| formula | space group | functional | energy relative to the Pbam structure [meV/atom] |
|---|---|---|---|
| PbZrO3 | Pnma | PBEsol | 6.92 |